Calculations on a surface Ru atom (bonded to 9 Ru, and to C and Ru of the adsorbate; 0.1 Å below the adsorbate-free surface's top heavy atom) beside reacted tricarbonyl(2,3-dimethylbutadiene)ruthenium (split into C8H10O2Ru (on Ru) and CO (on Ru)) on bare Ru(0001) surface (at a coverage of 0.99/nm²) with r²SCAN on r²SCAN+rVV10 geometries (remark: other products may be lower) yield a ground-state QTAIM charge of Ru of 0.01 e and a final-state Bader charge of Ru, including the core-hole charge of -0.30 e.